| crystal | case | method | minimum Hirshfeld α − β electron population of a single OMe ligand | highest Hirshfeld spin population among the individual methoxo ligands |
|---|---|---|---|---|
| gaseous Si(OH)(OMe)3⁺ | doublet, cation of: hydroxytrimethoxysilane | ωB97X-D3(BJ) | 0.03 | 0.86 |
| gaseous AlMe(OMe)2⁺ | doublet, cation of: dimethoxo(methyl)aluminium | ωB97X-D3(BJ) | 0.02 | 0.96 |
| gaseous TiCp(OMe)3⁺ | doublet, cation of: (cyclopentadienyl)trimethoxotitanium | ωB97X-D3(BJ) | 0.00 | 0.07 |
| gaseous SiBr(OMe)3⁺ | doublet, cation of: bromotrimethoxysilane | ωB97X-D3(BJ) | 0.00 | 0.43 |